| formula | system | theory | remark | result |
|---|---|---|---|---|
| thermal ALD of Ir on Ir(211) using Ir(EtCp)(COD) and HCOOH | doses: 10 Pa for 2 s then 100 Pa for 10 s, with 5 s purges, cod: 1,5-cyclooctadiene | a mean-field microkinetic model on RPBE//rev-vdW-DF2 (worse than guessing on published processes) | this model missed its lab check; every site acts as a step edge in the model; the precursor already loosens a ligand as it lands; the model has no sink for the precursor's carbon, so any that stays limits growth; self-limited growth | net Ir loading per cycle at T = 400 °C 0.52 atoms/nm² |
| thermal atomic layer deposition of IrSi from (cyclopentadienyl)bis(ethylene)iridium and then SiH2I2 on the silicon-terminated IrSi(011) surface (lattice parameters b < a < c) | doses: 10 Pa for 2 s then 100 Pa for 10 s, with 5 s purges | a mean-field microkinetic model on RPBE//rev-vdW-DF2 (worse than guessing on published processes) | this model missed its lab check; growth from the precursor alone may be false; the model has no sink for the precursor's carbon, so any that stays limits growth; some by-products' volatility is assumed; no growth of IrSi; that may be false, as this functional puts deposition too far uphill | net Ir loading per cycle at T = 100 °C 0.00 atoms/nm²; net Si loading per cycle at T = 100 °C 0.012 atoms/nm² |